## (11-20)-oriented CrInO2 surface (R-3m), 7.5 Å film
DFT-PBEsol results
net magnetization: 0.6 Bohr magnetons per atom

## MgLa4Ru (F-43m), Fe substituting for Ru, 1 in 4
DFT-r2SCAN results
a-axis lattice constant: 14.27 Å
mean dopant-site bond length (CN = 6): 2.862 Å
relative change in volume per atom: -1.092 %